DFT results

At the a collision-limit estimate on r²SCAN-D4//PBE0-D3(BJ) level, the gas-phase reaction BiCl2(SMe) → BiCl2 + SMe (remark: not checked against measurements) shows a log10 of an upper bound on the high-pressure rate constant in s⁻¹ at 200 °C of -4.9, a log10 of an upper bound on the high-pressure rate constant in s⁻¹ at 300 °C of -0.8 and a log10 of an upper bound on the high-pressure rate constant in s⁻¹ at 400 °C of 2.1.

According to DLPNO-CCSD(T)/CBS//B3LYP-D4 plus ωB97M-V/SMD solvation, the aqueous-phase water attack that cleaves the Si-C bond of a low-k carbon-doped oxide model (the SiF3-CH3 cluster) (4 further explicit waters, in pure water, an alternative to the lowest path found, associative path) (remark: this method missed its lab check) has an overall free-energy barrier ΔG‡ (25 °C, largest climb from the reactants or any earlier minimum) of 168.3 kJ mol⁻¹.

According to rev-vdW-DF2, adsorbed layer of C atoms on Ru(10-11) (0.93 nm² cell) has a work function at a coverage of 7.6 per nm² of 5.73 eV and an average Bader charge per adsorbate at a coverage of 7.6 nm⁻² of -0.64 e.

At the vdW-DF2 level, AlCl3 on the bare RuAl(110) surface (coverage 1.00 per nm², intact) (remark: the same calculation in r2SCAN+rVV10 missed its lab check; counts from the monomer, though the vapour can be largely dimers; at best metastable, as a reacted form is lower in r2SCAN+rVV10) shows an adsorbate binding energy Eb (more negative = stronger binding) of -1.47 eV.

According to r²SCAN ΔSCF on r²SCAN+rVV10 geometries, a Ga atom (in CH3Ga; bonded to C, and to 3 Rh of the surface) of reacted GaMe3 (split into CH3Ga (on Rh) and 2 × CH3 (on Rh)) on bare Rh(111) (coverage 1.01 per nm²) (remark: its lab check passed, but had no case like this; its calibration, in a metal, may not carry over; other products may be lower) has a Ga 2p3/2 binding energy (referenced to the Fermi level, calibrated to one measured line) of 1116.10 eV.

At the rev-vdW-DF2//r²SCAN+rVV10 level, the reaction C-H* + RuO4 → C-(RuO4·H)* at a full inhibitor layer of butyltrihydroxysilane (bound by Si(nBu)(OH)3 → SiC4H11O3* + H*; 2.8 per nm²) on methylated a-SiO2 slab modeling SiOCH, bearing 2.8 Si-CH3 groups and 1.4 OH groups per nm² (1.45 nm² cell) (remark: not checked against measurements; one patch of a glass that a learned potential made; the slab may have a lower form) shows an E(adsorbed products) − E(separated reactants) of -0.63 eV.

According to harmonic transition-state theory on rev-vdW-DF2, the decomposition of chemisorbed or physisorbed Si3H8 to surface-bound SiH3SiHSiH3 and H on Co/Si-terminated CoSi2(110) (remark: this method missed its lab check on barriers; an adsorbate has partly split; a lower path, on which other bonds change too, may exist; it probably has a faster way to split; only an estimate, as no saddle converged; a reactant or product has no intact minimum) has a 300 °C reverse rate constant per site at unit coverages, log10(k/s⁻¹) of -5.6.

According to transition-state theory on optB88-vdW//r²SCAN+rVV10, Mo(CO)6 adsorbed on a full inhibitor layer of hexanethiol (bound by HexSH → C6H13* + S* + ½ H2; 2.6 per nm²) on bare Mo(110) (1.54 nm² cell, gas at 10 Pa) (remark: not checked against measurements; with estimated vibrations) has a log₁₀ of the equilibrium fractional surface coverage of the undissociated molecule at 250 °C, reactions excluded of -5.4.